According to r2SCAN, V_O defect in the interface region of a-Al2O3 on a-SiO2 (0.5 Å into the amorphous SiO2 from interface 1) (remark: one site in one model; a metastable level in HSE06; a lower state of another sort isn't counted; the same calculation in HSE06 missed its lab check) has an E(+2/+1) − E_V, with E_V of amorphous Al2O3 of 1.63 eV.